{"formula": "the gas-phase dissociative ionization e⁻ + dmamp → (CH3)2NCH2C(O)CH3 + CH3⁺ + 2 e⁻", "case": "parent molecule: 1-dimethylamino-2-methyl-2-propoxyl radical", "xc": "r²SCAN-D4//ωB97X-D3(BJ)", "remark": "not checked against measurements", "0 K thermochemical threshold energy [eV]": 10.48}
{"formula": "electron-induced fragmentation of a free Cu(NH₂) molecule into a singly charged copper cation, neutral NH₂ and 2 outgoing electrons", "xc": "CCSD(T)//ωB97X-D3(BJ)", "remark": "not checked against measurements", "0 K thermochemical threshold energy [eV]": 10.39}
{"formula": "polar dissociation of an isolated CHF₂CF₂CH₂F molecule to CHF₂CFCH₂F⁺ and F⁻ by electron impact", "case": "parent molecule: 1,1,2,2,3-pentafluoropropane", "xc": "CCSD(T)//ωB97X-D3(BJ)", "remark": "not checked against measurements", "0 K thermochemical threshold energy [eV]": 10.48}
{"formula": "the gas-phase dissociative electron attachment e⁻ + NbH5 → NbH4 + H⁻", "xc": "B2GP-PLYP-D3(BJ)//ωB97X-D3(BJ)", "remark": "not checked against measurements", "0 K thermochemical threshold energy [eV]": 1.79}